{"compound": "orthorhombic BiO₃Sc", "space_group": "Pnma", "method": "N12-SX", "computed minimum direct band gap [eV]": 4.280}